Crystal, Space group, System, Method, Result
PtS2, R-3m, electrons, HSE06 with spin–orbit coupling, Seebeck coefficient at 900 K (doping 1e+18 per cm³) -763 μV/K; Seebeck coefficient at 900 K (doping 1e+19 per cm³) -566 μV/K; Seebeck coefficient at 900 K (doping 1e+20 per cm³) -369 μV/K; Seebeck coefficient at 900 K (doping 1e+21 per cm³) -179 μV/K
LaCoSi3, I4mm, -, r2SCAN, vibrational free energy (50 K) 42 meV/atom; vibrational free energy (100 K) 40 meV/atom; vibrational free energy (200 K) 28 meV/atom; vibrational free energy (298 K) 5 meV/atom; vibrational free energy (600 K) -105 meV/atom; vibrational free energy (1000 K) -310 meV/atom
MgSnTeO6, P321, -, r2SCAN, vibrational free energy (50 K) 76 meV/atom; vibrational free energy (100 K) 75 meV/atom; vibrational free energy (200 K) 68 meV/atom; vibrational free energy (298 K) 55 meV/atom; vibrational free energy (600 K) -20 meV/atom; vibrational free energy (1000 K) -173 meV/atom
ordered In0.5Al0.5PSe4, P222, -, r2SCAN, powder d 9.01 pm/V; largest d with pump and harmonic polarised alike 12.3 pm/V; Miller ratio 0.133 pm/V